r²SCAN gives Sr<sub>3</sub>HfMn<sub>2</sub>O<sub>9</sub> (space group No. 99) (-2.25% biaxial strain parallel to (001), zero out-of-plane strain) a total magnetic moment per atom of 0.0 Bohr magnetons per atom.
HSE predicts that La<sub>2</sub>ScFeO<sub>6</sub> (space group No. 187) (remark: not the ground state) has a total magnetic moment per atom of 0.5 Bohr magnetons per atom.